Computed values

Calculations on a (11-20) slab of 4H-ZnS (5.8 Å film) with RPBE yield an EA of 3.0 eV. Experimentally, ZnS (zincblende, F-43m) has an electron affinity of 3.9 eV.